DFT results

CuAg5Au6 (Immm) by PET-OMAD-S (machine-learned potential) (remark: without LO-TO splitting) → ω_max(Γ) 166 cm-1
RhCs4O4 (I4/m) by DFT (PBEsol) (remark: not the ground state; without LO-TO splitting) → ω_max(Γ) 620 cm-1
CdAg2SiSeTe3 (Cm) by DFT (PBEsol) (remark: without LO-TO splitting) → ω_max(Γ) 366 cm-1
PtLa2Se (R-3m) by PET-OMAD-S (machine-learned potential) (remark: without LO-TO splitting) → ω_max(Γ) 142 cm-1
Fe3Ge2 (R-3m) by MACE-MPA-0 (machine-learned potential) (remark: without LO-TO splitting) → ω_max(Γ) 276 cm-1
Cu4NiIr (P4/mmm) by SevenNet-l3i5 (machine-learned potential) (remark: without LO-TO splitting) → ω_max(Γ) 268 cm-1
NiCo8Fe2Mn (Cmm2) by DFT (PBEsol) (remark: doubtful; without LO-TO splitting) → ω_max(Γ) 273 cm-1
Tl4SSe (C2/m) by PET-OMat-S (machine-learned potential) (remark: without LO-TO splitting) → ω_max(Γ) 165 cm-1
Al4N3P (P3m1) by PET-MAD-S 1.6 (machine-learned potential) (remark: without LO-TO splitting) → ω_max(Γ) 774 cm-1
Ir4Rh5Ni (P4/mmm) by DFT (PBEsol) (remark: without LO-TO splitting) → ω_max(Γ) 253 cm-1
SnLaMg (P4/nmm) by DFT (PBEsol) (remark: without LO-TO splitting) → ω_max(Γ) 239 cm-1
Ni2TiLaGe2 (P-3m1) by DFT (PBEsol) (remark: without LO-TO splitting) → ω_max(Γ) 260 cm-1
ZnRh3Cr2 (P4/mmm) by r2SCAN meta-GGA (remark: without LO-TO splitting) → ω_max(Γ) 266 cm-1
CuRu2NbTa2 (P4mm) by DFT (PBEsol) (remark: without LO-TO splitting) → ω_max(Γ) 214 cm-1
RhRuCaAs2 (I-4m2) by PET-OMAD-S (machine-learned potential) (remark: doubtful: it relaxed to a cell whose proportions differ from the given one's by over 8%; without LO-TO splitting) → ω_max(Γ) 264 cm-1
PdCs2S2 (Immm) by DFT (PBEsol) (remark: without LO-TO splitting) → ω_max(Γ) 316 cm-1
NaPoSe2 (I41/amd) by PET-MAD-S 1.6 (machine-learned potential) (remark: without LO-TO splitting) → ω_max(Γ) 167 cm-1
CoAgAl2 (Fm-3m) by DFT (PBEsol) (remark: without LO-TO splitting) → ω_max(Γ) 292 cm-1
Sc4SbTe3 (I4/mmm) by SevenNet-l3i5 (machine-learned potential) (remark: without LO-TO splitting) → ω_max(Γ) 198 cm-1
MoTaSi (Pnma) by SevenNet-l3i5 (machine-learned potential) (remark: without LO-TO splitting) → ω_max(Γ) 422 cm-1
Pd3V2 (I4/mmm) by DFT (PBEsol) (remark: without LO-TO splitting) → ω_max(Γ) 285 cm-1
GaAl4As4Sb (I-4m2) by DFT (PBEsol) (remark: without LO-TO splitting) → ω_max(Γ) 373 cm-1
WPtSrO6 (P312) by PET-OMAD-S (machine-learned potential) (remark: without LO-TO splitting) → ω_max(Γ) 771 cm-1
GaCu2AgS4 (Pmn21) by SevenNet-0 (machine-learned potential) (remark: without LO-TO splitting) → ω_max(Γ) 310 cm-1